Calculated properties

formula, symmetry, method, calculated energy gap [eV]
LaPd4Au, Cmmm, HSE06, 0.0
Zr6Ti4CuAg, I4/mmm, SOGGA, 0.0
Ag2HgPbSTe3, Cm, PBEsol, 0.0
Ta3Ir2In3, P-62m, HSE06, 0.0